At the HSE06 hybrid DFT level, the aluminum interstitial in orthorhombic antimony selenide (remark: this charge state isn't settled) shows a d_min(Al–Se), q = +3 of 2.36 Å and a d_min(Al–Se), q = +1 of 2.36 Å.
According to HSE06 hybrid DFT, Al on Mg's site in MgZn3Se4 (P-43m) (an ordered alloy) has a d_min(Al–Se), q = +1 of 2.41 Å and an off-center displacement of Al (charge state +1) of 0.00 Å.